Computed values

| crystal | space group | case | functional | remark | result | experimental value |
|---|---|---|---|---|---|---|
| CuAuBa | P-6m2 | Cd atom occupying an Au lattice site (CdAu), substitution level 1/8 | PET-OMat-S (machine-learned potential) | - | substitution energy 0.87 eV | - |
| Cu8YMg3 | Cm | - | DFT-r2SCAN | - | lattice parameter a 8.629 Å; b lattice parameter 4.982 Å; c 8.701 Å | - |
| FeAcNaH6 | P3m1 | neutral missing H atom (VH) (site 1 of 2), 27-atom supercell | HLE17 | doubtful | calculated width of the largest electronic gap close to E_F 0.575 eV | - |
| V2TiHf2S10 | P-3m1 | - | DFT-HSE06 | - | DOS within ~0.4 eV of E_F 0.044 states/eV per atom; spin polarization near E_F 45.62 %; max. atomic spin moment m_s 1.164 μB | - |
| nickelous oxide | R-3m | Ca atom occupying a Ni lattice site (CaNi), substitution level 1/14 | DFT-r2SCAN | - | net spin magnetisation per cell 2 μB; max. atomic spin moment m_s 1.569 μB | - |
| K2RbCsCl4 | P2/m | - | DFT-PBEsol | - | calculated width of the largest electronic gap close to E_F 4.901 eV; calculated occupied-unoccupied gap 4.901 eV | - |
| hexagonal WC | P-6m2 | Sc substituting for W, 1 in 18 | DFT-r2SCAN | - | DOS within ~0.4 eV of E_F 0.288 states/eV per atom | - |
| ZnCd3SeTe3 | Pmm2 | Al atom occupying a Cd lattice site (AlCd) (next to 1 Se and 3 Te), substitution level 1/12 | vdW-DF2 | doubtful: it includes the strain energy of another functional's geometry | substitution energy -0.05 eV | - |
| antimony thiophosphate | C2221 | (110) slab, 5.4 Å slab | DFT (LDA) | - | CBM depth below vacuum 3.94 eV | - |
| AgRuF6 | P-31c | Fe atom occupying a Ru lattice site (FeRu), substitution level 1/6 | DFT-r2SCAN | - | substitution energy -0.45 eV | - |
| NiY5Se4 | I4/m | (110) slab, 12.6 Å slab | DFT-HSE06 | - | calculated E_g 0.00 eV | - |
| zinc metasilicate | Pnma | - | DFT (LDA) | doubtful: it includes the strain energy of another functional's geometry | formation energy -2.45 eV per atom | ZnSiO3 (phase not stated): formation enthalpy = -294.6 kcal/mol (298 K) |
| CoSnGe | F-43m | - | DFT-r2SCAN | - | volume 17.0 Å³ per atom | - |
| zinc metagermanate ilmenite | - | P atom occupying a Ge lattice site (PGe), substitution level 1/8 | DFT (LDA) | doubtful: it includes the strain energy of another functional's geometry | substitution energy 1.07 eV | - |
| Hf2BaO5 | C2/m | H atom occupying an O lattice site (HO) (site 5 of 8), substitution level 1/30 | DFT-r2SCAN | - | lattice parameter a 18.25 Å; b lattice parameter 4.125 Å; c 9.720 Å; average distance from the impurity site to its closest neighbour 2.009 Å; relative change in volume per atom -0.521 % | - |
| TaNb4Mn5 | P4/mmm | (101) surface, 5.9 Å film | DFT-r2SCAN | - | avg. NN distance r_NN 2.429 Å; extent of the slab's atomic coordinates along the surface normal 5.079 Å; shortest interatomic distance d_min 2.323 Å | - |